[linear response in PBEsol] Ca2Rh [Fm-3m, #225]: electron-phonon coupling λ = 0.25